the reaction Ir(CH2CHCHCH2)(Cp)* → Ir(CH2CHCCH2)(Cp)* + H* on Ir(111) precovered with 5.6 CO per nm² (1.61 nm² cell) was studied in harmonic transition-state theory on rev-vdW-DF2 (remark: this method missed its lab check on clean surfaces' barriers; the barrier may be too low, as DFT didn't follow the whole path; the saddle is mainly another motion than the bond's breaking; may be too fast, as any rise to the separated fragments isn't counted), where its log10 of the forward rate constant in s⁻¹ at 200 °C equals 10.5, its log10 of the forward rate constant in s⁻¹ at 300 °C equals 10.9 and its log10 of the forward rate constant in s⁻¹ at 400 °C equals 11.2.

the reaction Rh(Me-amd)(CO)2* + O* → Rh(Me-amd)(CO)* + CO2* on Rh(111) (Me-amd: N,N'-dimethylacetamidinate) was studied in harmonic transition-state theory on rev-vdW-DF2 (remark: this method missed its lab check on barriers; a ligand is bound by another atom than usual; the saddle is only one stage's, and another may be higher; DFT didn't follow the whole path), where its log10 of the site-normalized forward rate constant in s⁻¹ at unit coverages, 200 °C equals -3.4, its log10 of the site-normalized forward rate constant in s⁻¹ at unit coverages, 300 °C equals -0.4 and its log10 of the site-normalized forward rate constant in s⁻¹ at unit coverages, 400 °C equals 1.7.

the reaction Si2H6* + F* → SiH3SiH2* + HF* on Mo(110) precovered with 7.1 F per nm² (1.12 nm² cell) was studied in harmonic transition-state theory on rev-vdW-DF2 (remark: this method missed its lab check on clean surfaces' barriers; the layer rearranges into a higher form than its reference, and a lower one may exist; an adsorbate has partly split; an adsorbed state may be short-lived; it may split as it lands; the barrier may be far too high, as the path may not begin at the reactant's lowest pose), where its log10 of the site-normalized forward rate constant in s⁻¹ at unit coverages, 200 °C equals -14.2, its log10 of the site-normalized forward rate constant in s⁻¹ at unit coverages, 300 °C equals -9.4 and its log10 of the site-normalized forward rate constant in s⁻¹ at unit coverages, 400 °C equals -6.0.

Within harmonic transition-state theory on RPBE//rev-vdW-DF2, the dissociation of adsorbed RuCl4 into adsorbed RuCl3 and Cl on B-precovered Ru(0001) (23.6 B atoms per nm²) (simulation cell of 1.02 nm² in the surface plane) (remark: the surface itself rearranges; a bond is so stretched that an adsorbate may be little more than its pieces; an adsorbed state may be short-lived; the layer has a lower arrangement that the search missed; the barrier may be far too high, as the path may not begin at the reactant's lowest pose; the layer rearranges into a higher form than its reference, and a lower one may exist; the search may have missed a lower arrangement of the layer; may be too fast, as any rise to the separated fragments isn't counted) is found to have a log10 of the forward rate constant in s⁻¹ at 200 °C of 9.4, a log10 of the forward rate constant in s⁻¹ at 300 °C of 10.0 and a log10 of the forward rate constant in s⁻¹ at 400 °C of 10.4.

the reaction Pt(MeCp)(CH3)3* → Pt(cyclo[C(CH2)CHCHCHCH])(CH3)3* + H* on Pt(111) was studied in harmonic transition-state theory on RPBE//rev-vdW-DF2 (remark: the reactant is unbound in this method, so this means little), where its log10 of the forward rate constant in s⁻¹ at 200 °C equals 4.1, its log10 of the forward rate constant in s⁻¹ at 300 °C equals 5.7 and its log10 of the forward rate constant in s⁻¹ at 400 °C equals 6.9.

Within harmonic transition-state theory on rev-vdW-DF2, Si$_{2}$H$_{6}$* → SiH$_{3}$SiH$_{2}$* + H* on the Si-terminated TaSi$_{2}$(10$\bar{1}$2) surface with 7.9 CH$_{3}$O/nm² preadsorbed (1.53 nm² cell) (remark: this method missed its lab check on clean surfaces' barriers; the surface itself rearranges; the layer rearranges into a lower form than its reference; an adsorbed state may be short-lived; it may split as it lands; the layer has a lower arrangement that the search missed; counts from the reactant's rearranged layer; the top may be too high, as its layer is in a higher form than the reactant's; the search may have missed a lower arrangement of the layer; may include a further rebuilding of the surface; the barrier may be far too high, as the top wasn't joined to the reactant; no saddle, as the path falls straight to the products) is found to have a log10 of the forward rate constant in s⁻¹ at 200 °C of 3.4, a log10 of the forward rate constant in s⁻¹ at 300 °C of 4.5 and a log10 of the forward rate constant in s⁻¹ at 400 °C of 5.3.

Within harmonic transition-state theory on rev-vdW-DF2, Cu(CH$_{3}$NC(CH$_{2}$)NCH$_{3}$)* -> Cu* + CH$_{3}$NC(CH$_{2}$)NCH$_{3}$* on θ-CuAl$_{2}$(101), Al/Cu terminated (remark: this method missed its lab check on barriers; the saddle has no imaginary mode on a rigid slab) is found to have a log10 of the forward rate constant in s⁻¹ at 200 °C of 8.4, a log10 of the forward rate constant in s⁻¹ at 300 °C of 9.2, a log10 of the forward rate constant in s⁻¹ at 400 °C of 9.8 and a 300 °C reverse rate constant per site at unit coverages, log10(k/s⁻¹) of 8.1.

Hf(NH$_{2}$)Cl$_{4}$(ad) → Hf(HCl)(NH)Cl$_{3}$(ad) on HfN(100) (Hf/N-terminated) was studied in harmonic transition-state theory on r²SCAN+rVV10//rev-vdW-DF2 (remark: the same calculation in rev-vdW-DF2 missed its lab check on barriers; no saddle was found on the path), where its log10 of the forward rate constant in s⁻¹ at 200 °C equals -5.0, its log10 of the forward rate constant in s⁻¹ at 300 °C equals -1.5 and its log10 of the forward rate constant in s⁻¹ at 400 °C equals 0.9.

dissociation of adsorbed CHNH$_{2}$ into CNH$_{2}$* and H* on Al-terminated ZrAl$_{3}$(110) (D0₂₃ structure) was studied in harmonic transition-state theory on rev-vdW-DF2 (remark: this method missed its lab check on barriers), where its log10 of the forward rate constant in s⁻¹ at 200 °C equals 5.4, its log10 of the forward rate constant in s⁻¹ at 300 °C equals 6.7, its log10 of the forward rate constant in s⁻¹ at 400 °C equals 7.7 and its 300 °C reverse rate constant per site at unit coverages, log10(k/s⁻¹) equals 6.7.

SiH$_{3}$N(C(CH$_{3}$)(NCH(CH$_{3}$)$_{2}$))(CH(CH$_{3}$)$_{2}$)* → SiH$_{2}$N(C(CH$_{3}$)(NCH(CH$_{3}$)$_{2}$))(CH(CH$_{3}$)$_{2}$)* + H* on Ni/Si-terminated NiSi(010) (axes b < a < c) was studied in harmonic transition-state theory on optB88-vdW//rev-vdW-DF2 (remark: the same calculation in rev-vdW-DF2 missed its lab check on barriers; a lower, chelated state may have been missed), where its log10 of the forward rate constant in s⁻¹ at 200 °C equals 12.8, its log10 of the forward rate constant in s⁻¹ at 300 °C equals 12.8 and its log10 of the forward rate constant in s⁻¹ at 400 °C equals 12.9.

Within harmonic transition-state theory on RPBE//rev-vdW-DF2, the reaction SiCl$_{4}$* → SiCl$_{3}$* + Cl* on Si-terminated tetragonal WSi$_{2}$(112) precovered with 4.0 N(CH$_{3}$)$_{2}$ per nm² (1.24 nm² cell) (remark: the barrier may be too low, as DFT didn't follow the whole path; may be too fast, as any rise to the separated fragments isn't counted; the reactant is unbound in this method, so this means little) is found to have a log10 of the forward rate constant in s⁻¹ at 200 °C of 2.9, a log10 of the forward rate constant in s⁻¹ at 300 °C of 4.7 and a log10 of the forward rate constant in s⁻¹ at 400 °C of 6.0.

the reaction Al(acac)Cl* → Al(acac)* + Cl* on Al/Cu-terminated η2-CuAl(001) (axes b < c < a) (acac: acetylacetonate) was studied in harmonic transition-state theory on optB88-vdW//rev-vdW-DF2 (remark: the same calculation in rev-vdW-DF2 missed its lab check on barriers), where its log10 of the forward rate constant in s⁻¹ at 200 °C equals 5.9, its log10 of the forward rate constant in s⁻¹ at 300 °C equals 7.1, its log10 of the forward rate constant in s⁻¹ at 400 °C equals 7.9 and its 300 °C reverse rate constant per site at unit coverages, log10(k/s⁻¹) equals 11.3.

the reaction Al(acac)Cl* → AlCl* + acac* on Al-terminated Ni2Al3(10-11) (acac: acetylacetonate) was studied in harmonic transition-state theory on r²SCAN+rVV10//rev-vdW-DF2 (remark: the same calculation in rev-vdW-DF2 missed its lab check on barriers; no saddle was found on the path), where its log10 of the forward rate constant in s⁻¹ at 200 °C equals 1.2, its log10 of the forward rate constant in s⁻¹ at 300 °C equals 3.6, its log10 of the forward rate constant in s⁻¹ at 400 °C equals 5.3 and its 300 °C reverse rate constant per site at unit coverages, log10(k/s⁻¹) equals 4.8.